Calculated properties

| Compound | System | Theory | Remark | Result |
|---|---|---|---|---|
| an O vacancy with added S near the interface of amorphous Al2O3 on amorphous In3GaZn2O8 | 0.4 Å into the amorphous In3GaZn2O8 from interface 1 | HISS | one site in one model; a metastable level in HSE06; the passivant doesn't stay bonded at the defect; includes a wider rearrangement of the stack; the same calculation in HSE06 missed its lab check | (+3/+2) charge transition level above the VBM of amorphous In3GaZn2O8 1.37 eV |
| V_O + N near the interface of a-HfO2 on a-In3GaZn2O8 | 0.1 Å into the amorphous HfO2 from interface 1 | DFT-HSE06 | one site in one model; a metastable level; this method missed its lab check | (+2/+1) charge transition level above the VBM of amorphous In3GaZn2O8 1.12 eV; (+1/0) charge transition level above the VBM of amorphous In3GaZn2O8 2.04 eV; (0/-1) charge transition level above the VBM of amorphous In3GaZn2O8 1.54 eV |